DFT results

compound; space group; system; theory; remark; result
amorphous In-Ga-Zn oxide (In:Ga:Zn = 4:2:3); -; "O atom (bonded to 3 In and 1 Zn; 3.45 Å from the defect) at an O vacancy (charge 0; the missing O was bonded to 2 In and 1 Zn; nearest metals In at 1.8 Å, Zn at 2.0 Å, In at 2.1 Å, In at 3.5 Å and Ga at 3.5 Å)"; DFT-r2SCAN; "not checked against measurements; a learned potential made the glass; with the core hole its sign may differ"; "initial-state O 1s core-level binding energy shift relative to the O average in the defect-free film 0.01 eV; initial-state chemical shift of the O 1s XPS binding energy from the same atom's defect-free value -0.02 eV"
MoN; Pnma; interstitial Cl, Cl takes a site of N and pushes that atom out, under 1 bar of Cl2, if no compound forms; DFT-r2SCAN; "not checked against measurements; the defect's cell may have distorted, which slightly raises its energy; the small cell strains the interstitial, raising its energy"; "log10 of the chlorine solubility (atoms per host atom) at 100 °C -83.2; log10 of the chlorine solubility (atoms per host atom) at 400 °C -48.3; log10 of the chlorine solubility (atoms per host atom) at 800 °C -32.1"
Ru(10-10) surface carrying 6.5 adsorbed sulfur atoms per nm², with no termination before adsorption; -; reaction S(g) → S(surface), 0.92 nm² cell; r2SCAN+rVV10; "this method missed its lab check; r2SCAN+rVV10's magnetism here may be an artefact"; average reaction energy from zero to this coverage -5.96 eV
pristine rhodium (111) substrate; -; "C atom (in C4H13NSi2; bonded to 3 H and Si; one of 4 alike) of reacted SiMe3(NHSiMe3) (split into C4H13NSi2 (on Rh) and 2 × CH3 (on Rh)), coverage 1.01 per nm²"; PBEsol ΔSCF on r2SCAN+rVV10 geometries; "not checked against measurements; other products may be lower; the hole is probably overscreened in this small cell"; core-level C 1s binding-energy shift (relative to C bonded to 3 H and Si in gaseous SiMe3(NHSiMe3), after adding the adsorbate-free surface's work function) -0.15 eV
InAl7N8; Cm; Ce substituting for In (CeIn), an ordered alloy; DD-RSH-CAM; not checked against measurements; PL FWHM (300 K, hole capture, initial charge 0) 0.65 eV
pristine Mo(110) slab; -; band of the wag of CH2 bonded to three Mo (one mode per cell) at the reacting site after the step Me* → CH2* + H* (earlier: Me is adsorbed alone), 1.1 nm² cell; DFT-PBEsol; "not checked against measurements; the product may have lower forms"; IR intensity per cell with the field normal to the surface 0.0 km/mol
amorphous In-Ga-Zn-O (In:Ga:Zn = 5:1:6); -; "O atom (neighbours Ga at 1.92 Å (which has 5 O), Zn at 2.02 Å (4 O), In at 2.20 Å (4 O), In at 2.21 Å (6 O); 3.21 Å from the defect) at an O vacancy holding one H (charge -1; as H on metal; the missing O was bonded to 2 In and 2 Zn; nearest metals Zn at 1.8 Å, In at 1.9 Å, In at 1.9 Å, Zn at 2.5 Å and Zn at 3.1 Å)"; HSE06 ΔSCF on r2SCAN geometries; "not checked against measurements; a learned potential made the glass; the structure isn't a minimum in HSE06; metals trap two of the electrons, and in HSE06 such forms are almost never as stable as charge +1; without the cell's charged background, about 0.2 eV higher per unit of positive charge"; O 1s core-level shift (CLS) from the mean O binding energy in the pristine film 0.77 eV
SiO2 over Si3N4; -; "added O atom (bonded to 2 Si at 1.61 to 1.62 Å with an angle of 121°; 2.9 Å into the amorphous Si3N4 from the interface) at interstitial O (charge 0; 2.9 Å into the amorphous Si3N4 from the interface) in a stack"; HSE06 ΔSCF; "atoms' shifts narrowly missed their lab check; one small model of the interface; atoms move off their sites; includes this model's interface dipole"; O 1s core-level shift with respect to the mean binding energy in the interior of a-SiO2 without the defect -0.64 eV
lanthanum-substituted HfO2 in the ferroelectric o-phase (Pca21) with a cation doping level of 6.25%, a compensating vacancy concentration of 1.56% of O sites and sequential dopant filling of adjacent (001) cation layers; -; stress-free, Hf30La2O63 cell; DFT-r2SCAN; not checked against measurements; "arithmetic mean of the Voigt and Reuss bulk moduli 202 GPa; Hill-averaged shear modulus 106 GPa"
tetragonal (P42/nmc) ZrO2 with Ge on 6.25% of the cation sites and Ce on 6.25% of the cation sites; -; stress-free, one quasi-random Zr28Ge2Ce2O64 cell; r2SCAN+rVV10; -; "O effective coordination number 3.2; average bond length l_av of O 2.119 Å"
HfN; Fm-3m; -; PBEsol + non-self-consistent spin-orbit coupling on rescaled r2SCAN geometries; not checked against measurements; bulk ballistic G/A along [1-10] (T = 300 K) 1.15 ×10¹⁵ S/m²
2H-MoTe2 (P63/mmc) with Br on 6.25% of the Te sites (1.6×10²¹ cm⁻³); -; bulk layered crystal, periodic array of neutral dopants, at the undoped r2SCAN+rVV10 lattice, site symmetry m, no spin-orbit coupling; r2SCAN on r2SCAN+rVV10 geometries; "not checked against measurements; another form is close in energy, and other methods may prefer it; its carriers are neither clearly free nor bound; the conduction band edge is ill-defined"; "doping-induced shift of the lowest level of the split conduction band edge (minority spin) -0.052 eV; spectral weight of the lowest minority-spin CBM-derived level 43 %; energy of the second-lowest minority-spin CBM-derived level relative to the undoped CBM 0.077 eV; 2nd-lowest E_c sublevel spectral weight (minority spin) 42 %"
GaN in the flat-layer P6_3/mmc-type hexagonal structure (planarity imposed), 33.3% of cation sites occupied by Gd; -; clamped to the wurtzite phase's (0001) plane at +1% biaxial strain, one quasi-random Ga32Gd16N48 cell; HSE06 on r2SCAN+rVV10 geometries; "this method missed its lab check; 4f levels left out"; calculated band-gap energy (counting any defect levels) 2.4 eV
amorphous In-Zn oxide (In:Zn = 1:3); -; "Zn atom (bonded to 4 O; 3.35 Å from the defect) at an O vacancy holding two H (charge 0; as two H on metals; the missing O was bonded to 4 Zn; nearest metals Zn at 1.7 Å, Zn at 2.0 Å, Zn at 2.5 Å, Zn at 3.1 Å and Zn at 3.4 Å)"; DFT-r2SCAN; "not checked against measurements; a learned potential made the glass; includes a lasting rearrangement of the glass; with the core hole its sign may differ"; "initial-state Zn 1s core-level binding energy shift relative to the Zn average in the defect-free film -0.03 eV; initial-state chemical shift of the Zn 1s XPS binding energy from the same atom's defect-free value -0.09 eV"
decomposition of chemisorbed or physisorbed SiClF to surface-bound SiCl and F on Co/Si-terminated CoSi2(110); -; -; RPBE//rev-vdW-DF2; not checked against measurements; reaction energy at infinite separation of the adsorbed species -0.28 eV
rutile GeO2; -; Ag interstitial (Ag_i), in the growth that favours it most, with chemical potentials relative to the elements of 0 eV for Ag; r2SCAN with HSE06 band edges; "a lower state may be missing; an unsure finite-size correction; not checked against measurements"; defect formation energy ΔH_D,q (q = +3, E_F = E_V) 2.17 eV